crystal & case & method & result \\
\hline
L10 NiCu & (110) face, 14.0 Å thick & WC & surface energy 2.5 J/m2 \\
4H-tin disulfide & isolated sheet, 3L & PBE+D3(BJ) & mean distance to the nearest neighbour 2.580 Å; height between the outermost atoms 14.67 Å; mean spacing of the layers 5.852 Å \\